Simulation summary

- InGaZnO4 in a low-density amorphous state at 5.53 g/cm³, O atom (neighbours Ga at 1.81 Å (which has 3 O), Zn at 1.89 Å (4 O), Zn at 1.97 Å (5 O); 2.59 Å from the defect) at an O vacancy (charge +1; the missing O was bonded to 1 In, 1 Ga and 1 Zn; nearest metals Ga at 1.9 Å, In at 2.1 Å, Zn at 2.7 Å, Zn at 2.8 Å and Zn at 3.4 Å): r2SCAN (remark: a learned potential made the glass; it may ionize in a larger cell; this form is never the stable one in HSE06) net s spin on the atom (in its PAW sphere) 0.007 electrons, net p spin on the atom (in its PAW sphere) 0.050 electrons